Computed values

| Formula | Case | Method | Remark | Result |
|---|---|---|---|---|
| w-Al0.75Sc0.25N:Y with Y at 8.33% of cation sites | stress-free, one quasi-random Al32Sc12Y4N48 cell, lowest unconstrained path found for polarization reversal in 48 formula units | DFT (r2SCAN) | not checked against measurements | energy barrier to polarisation reversal, ΔEb 61.9 meV per formula unit |
| polar orthorhombic ZrO2 (space group Pca2_1) with compensating V_O on 1.56% of O sites and La on 6.25% of cation sites, the dopants filling adjacent cation planes normal to the b axis in turn | stress-free, Zr30La2O63 cell, uniform polarization reversal through the tetragonal structure | DFT-PBEsol | not checked against measurements | energy barrier to polarisation reversal, ΔEb 37.3 meV per formula unit; energy of the switched state relative to the initial state, with the dopant sites unchanged 20.0 meV per formula unit; spontaneous polarisation along c, taken as half the switched charge 47.7 μC/cm² |
| wurtzite AlN co-doped with Mg (25% of cation sites) and Si (25% of cation sites) | stress-free, one quasi-random Al24Mg12Si12N48 cell, uniform polarization reversal through the layered hexagonal structure | DFT-PBEsol | not checked against measurements | energy barrier to polarisation reversal, ΔEb 229.0 meV per formula unit; energy of the switched state relative to the initial state, with the dopant sites unchanged 16.6 meV per formula unit; spontaneous polarisation along c, taken as half the switched charge 132.3 μC/cm² |
| polar orthorhombic (Pca21) HfO2 with Ni on 3.12% of the cation sites and compensating vacancies on 1.56% of the O sites | stress-free, one quasi-random Hf31NiO63 cell, uniform polarization reversal with the polar and spacer layers swapping roles | DFT (r2SCAN) | not checked against measurements; another path to the same state is lower | energy barrier to polarisation reversal, ΔEb 73.0 meV per formula unit |
| wurtzite GaN co-doped with Zn (33.3% of cation sites) and Nb (16.7% of cation sites) | stress-free, one quasi-random Ga24Zn16Nb8N48 cell, lowest unconstrained path found for polarization reversal in 48 formula units | DFT-PBEsol | not checked against measurements | energy barrier to polarisation reversal, ΔEb 53.4 meV per formula unit |
| polar orthorhombic (Pca21) HfO2 with Mo on 6.25% of the cation sites and compensating vacancies on 3.12% of the cation sites | stress-free, one quasi-random Hf29Mo2O64 cell, uniform polarization reversal with oxygen crossing the cation planes, through Pbcm | DFT (r2SCAN) | not checked against measurements | energy barrier to polarisation reversal, ΔEb 166.5 meV per formula unit; energy of the switched state relative to the initial state, with the dopant sites unchanged 4.1 meV per formula unit; spontaneous polarisation along c, taken as half the switched charge 70.7 μC/cm² |
| polar orthorhombic (Pca21) Hf0.5Zr0.5O2 with In on 12.5% of the cation sites and compensating vacancies on 3.12% of the O sites | stress-free, one quasi-random Hf14Zr14In4O62 cell, uniform polarization reversal with oxygen crossing the cation planes, through Pbcm | r²SCAN+rVV10 | not checked against measurements | energy barrier to polarisation reversal, ΔEb 175.4 meV per formula unit; energy of the switched state relative to the initial state, with the dopant sites unchanged 20.2 meV per formula unit; spontaneous polarisation along c, taken as half the switched charge 71.2 μC/cm² |
| polar orthorhombic (Pca21) HfO2 with Al on 12.5% of the cation sites and compensating vacancies on 3.12% of the O sites, with the dopants filling adjacent cation planes in turn, normal to the polar phase's b axis | stress-free, Hf28Al4O62 cell, lowest unconstrained path found for polarization reversal in 32 formula units | DFT-PBEsol | not checked against measurements | energy barrier to polarisation reversal, ΔEb 22.0 meV per formula unit |
| polar orthorhombic (Pca21) HfO2 with Lu on 12.5% of the cation sites and compensating vacancies on 3.12% of the O sites | stress-free, one quasi-random Hf28Lu4O62 cell, uniform polarization reversal through the tetragonal structure | DFT (LDA) | not checked against measurements; the tetragonal structure is distorted | energy barrier to polarisation reversal, ΔEb 33.2 meV per formula unit; energy of the switched state relative to the initial state, with the dopant sites unchanged 27.6 meV per formula unit; spontaneous polarisation along c, taken as half the switched charge 40.7 μC/cm² |
| polar orthorhombic (Pca21) HfO2 with Nd on 6.25% of the cation sites and compensating vacancies on 1.56% of the O sites | stress-free, one quasi-random Hf30Nd2O63 cell, uniform polarization reversal with oxygen crossing the cation planes, through Pbcm | r²SCAN+rVV10 | not checked against measurements | energy barrier to polarisation reversal, ΔEb 155.0 meV per formula unit; energy of the switched state relative to the initial state, with the dopant sites unchanged 5.0 meV per formula unit; spontaneous polarisation along c, taken as half the switched charge 66.5 μC/cm² |
| polar orthorhombic (Pca21) HfO2 with Sr on 3.12% of the cation sites and compensating vacancies on 1.56% of the O sites | (111) film at +2% biaxial strain, one quasi-random Hf31SrO63 cell, uniform polarization reversal with the polar and spacer layers swapping roles | DFT (r2SCAN) | not checked against measurements; another path to the same state is lower | energy barrier to polarisation reversal, ΔEb 44.7 meV per formula unit |
| w-AlN:Sc with Sc at 8.33% of cation sites | (0001) film at +3% biaxial strain, one quasi-random Al44Sc4N48 cell, uniform polarization reversal through the layered hexagonal structure | DFT-PBEsol | not checked against measurements | energy barrier to polarisation reversal, ΔEb 136.8 meV per formula unit; energy of the switched state relative to the initial state, with the dopant sites unchanged 0.0 meV per formula unit |
| polar orthorhombic ZrO2 with Ce substituting for 6.25% of the cations | (001) film at -2% biaxial strain, one quasi-random Zr30Ce2O64 cell, lowest unconstrained path found for polarization reversal in 32 formula units | DFT (r2SCAN) | not checked against measurements | energy barrier to polarisation reversal, ΔEb 31.2 meV per formula unit |
| polar orthorhombic (Pca21) ZrO2 with Gd on 6.25% of the cation sites and Nb on 6.25% of the cation sites | stress-free, one quasi-random Zr28Gd2Nb2O64 cell, uniform polarization reversal with the polar and spacer layers swapping roles | DFT (r2SCAN) | not checked against measurements | energy barrier to polarisation reversal, ΔEb 29.1 meV per formula unit; energy of the switched state relative to the initial state, with the dopant sites unchanged -1.9 meV per formula unit; spontaneous polarisation along c, taken as half the switched charge 50.8 μC/cm² |
| gadolinium- and germanium-doped Pca2_1 Hf0.5Zr0.5O2 with the two dopants on 6.25% and 3.12% of the cation sites respectively and 1.56% of the O sites vacant for charge compensation | stress-free, one quasi-random Zr15Hf14Gd2GeO63 cell, uniform polarization reversal with the polar and spacer layers swapping roles | DFT-PBEsol | not checked against measurements | energy barrier to polarisation reversal, ΔEb 37.0 meV per formula unit; energy of the switched state relative to the initial state, with the dopant sites unchanged 21.0 meV per formula unit; spontaneous polarisation along c, taken as half the switched charge 46.6 μC/cm² |
| polar orthorhombic (Pca21) HfO2 with Pb on 3.12% of the cation sites and compensating vacancies on 1.56% of the O sites | stress-free, one quasi-random Hf31PbO63 cell, uniform polarization reversal with oxygen crossing the cation planes, through Pbcm | DFT-PBEsol | not checked against measurements | energy barrier to polarisation reversal, ΔEb 156.7 meV per formula unit; energy of the switched state relative to the initial state, with the dopant sites unchanged 0.0 meV per formula unit; spontaneous polarisation along c, taken as half the switched charge 66.1 μC/cm² |
| B-doped wurtzite AlN (8.33% of cations replaced), dopants in full columns along [0001] | stress-free, Al44B4N48 cell, uniform polarization reversal through the layered hexagonal structure | r²SCAN+rVV10 | not checked against measurements | energy barrier to polarisation reversal, ΔEb 319.6 meV per formula unit; energy of the switched state relative to the initial state, with the dopant sites unchanged 0.0 meV per formula unit |
| wurtzite GaN with Mg on 4.17% of the cation sites and O on 4.17% of the anion sites | stress-free, one quasi-random Ga46Mg2N46O2 cell, lowest unconstrained path found for polarization reversal in 48 formula units | HSE06 on r²SCAN+rVV10 geometries | not checked against measurements | energy barrier to polarisation reversal, ΔEb 104.2 meV per formula unit |
| wurtzite AlN with Y on 25% of the cation sites, with the dopants filling whole columns along c | stress-free, Al36Y12N48 cell, lowest unconstrained path found for polarization reversal in 48 formula units | DFT (LDA) | not checked against measurements | energy barrier to polarisation reversal, ΔEb 79.2 meV per formula unit |
| wurtzite GaN with La on 25% of the cation sites | stress-free, one quasi-random Ga36La12N48 cell, uniform polarization reversal through the layered hexagonal structure | HSE06 on r²SCAN+rVV10 geometries | not checked against measurements | energy barrier to polarisation reversal, ΔEb 370.9 meV per formula unit |
| lanthanum- and titanium-doped Pca2_1 Hf0.5Zr0.5O2 with the two dopants on 6.25% and 3.12% of the cation sites respectively and 1.56% of the O sites vacant for charge compensation | stress-free, one quasi-random Zr15Hf14La2TiO63 cell, uniform polarization reversal with the polar and spacer layers swapping roles | DFT (LDA) | not checked against measurements | energy barrier to polarisation reversal, ΔEb 32.5 meV per formula unit; energy of the switched state relative to the initial state, with the dopant sites unchanged 4.7 meV per formula unit; spontaneous polarisation along c, taken as half the switched charge 50.1 μC/cm² |
| polar orthorhombic ZrO2 doped with 3.12% Ca (cation-site basis) with both compensating (1.56%) and uncompensated (1.56%) vacancies on the O sites | stress-free, one quasi-random Zr31CaO62 cell, lowest unconstrained path found for polarization reversal in 32 formula units | DFT (LDA) | not checked against measurements; a path that begins at a vacancy wasn't tried | energy barrier to polarisation reversal, ΔEb 26.6 meV per formula unit |
| w-Ga0.75Sc0.25N:Y with Y at 12.5% of cation sites | stress-free, one quasi-random Ga30Sc12Y6N48 cell, uniform polarization reversal through the layered hexagonal structure | DFT (LDA) | not checked against measurements | energy barrier to polarisation reversal, ΔEb 168.3 meV per formula unit; energy of the switched state relative to the initial state, with the dopant sites unchanged 3.8 meV per formula unit |
| polar orthorhombic (Pca21) ZrO2 with Ca on 3.12% of the cation sites and compensating vacancies on 1.56% of the O sites | (001) film at -1% biaxial strain, one quasi-random Zr31CaO63 cell, uniform polarization reversal with the polar and spacer layers swapping roles | DFT (LDA) | not checked against measurements | energy barrier to polarisation reversal, ΔEb 40.2 meV per formula unit; energy of the switched state relative to the initial state, with the dopant sites unchanged 22.7 meV per formula unit; spontaneous polarisation along c, taken as half the switched charge 53.8 μC/cm² |
| polar orthorhombic (Pca21) HfO2 with Ca on 3.12% of the cation sites and compensating vacancies on 1.56% of the O sites | stress-free, one quasi-random Hf31CaO63 cell, uniform polarization reversal through the tetragonal structure | HSE06 on r²SCAN+rVV10 geometries | not checked against measurements | energy barrier to polarisation reversal, ΔEb 60.1 meV per formula unit |
| polar orthorhombic (Pca21) ZrO2 with Y on 6.25% of the cation sites and compensating vacancies on 1.56% of the O sites | (111) film at 0% biaxial strain, one quasi-random Zr30Y2O63 cell, lowest unconstrained path found for polarization reversal in 32 formula units | DFT (LDA) | not checked against measurements | energy barrier to polarisation reversal, ΔEb 24.1 meV per formula unit |
| polar orthorhombic ZrO2 doped with 6.25% Sc (cation-site basis) with both compensating (1.56%) and uncompensated (1.56%) vacancies on the O sites | stress-free, one quasi-random Zr30Sc2O62 cell, lowest unconstrained path found for polarization reversal in 32 formula units | DFT-PBEsol | not checked against measurements; a path that begins at a vacancy wasn't tried | energy barrier to polarisation reversal, ΔEb 34.3 meV per formula unit |
| w-AlN:Sc with Sc at 50% of cation sites | (0001) film at -1% biaxial strain, one quasi-random Al24Sc24N48 cell, uniform polarization reversal through the layered hexagonal structure | HSE06 on r²SCAN+rVV10 geometries | not checked against measurements | energy barrier to polarisation reversal, ΔEb 123.9 meV per formula unit |
| polar Pca2₁ phase of HfO2 with 12.5 cat.% Sc and 12.5 cat.% Nb | stress-free, one quasi-random Hf24Sc4Nb4O64 cell, uniform polarization reversal through the tetragonal structure | DFT (r2SCAN) | not checked against measurements | energy barrier to polarisation reversal, ΔEb 70.2 meV per formula unit; energy of the switched state relative to the initial state, with the dopant sites unchanged -0.6 meV per formula unit; spontaneous polarisation along c, taken as half the switched charge 52.9 μC/cm² |
| aluminum- and cerium-doped Pca2_1 ZrO2 with the two dopants on 6.25% and 3.12% of the cation sites respectively and 1.56% of the O sites vacant for charge compensation | stress-free, one quasi-random Zr29Al2CeO63 cell, uniform polarization reversal through the tetragonal structure | DFT (r2SCAN) | not checked against measurements | energy barrier to polarisation reversal, ΔEb 18.7 meV per formula unit; energy of the switched state relative to the initial state, with the dopant sites unchanged 15.0 meV per formula unit; spontaneous polarisation along c, taken as half the switched charge 41.2 μC/cm² |
| w-GaN:Gd with Gd at 4.17% of cation sites | stress-free, one quasi-random Ga46Gd2N48 cell, uniform polarization reversal through the layered hexagonal structure | HSE06 on r²SCAN+rVV10 geometries | not checked against measurements | energy barrier to polarisation reversal, ΔEb 459.6 meV per formula unit |
| wurtzite GaN | (0001) film at 0% biaxial strain, lowest unconstrained path found for polarization reversal in 48 formula units | DFT (LDA) | not checked against measurements | energy barrier to polarisation reversal, ΔEb 128.4 meV per formula unit |